DFT results

formula	space group	method	remark	energy of mixing from Hf2TiS6 and Hf2TiSe6 in the C2/m structure [meV/atom]
TiHf2Se5S	Cm	HSE06+D3(BJ)	doubtful: it includes the strain energy of another functional's geometry	7.940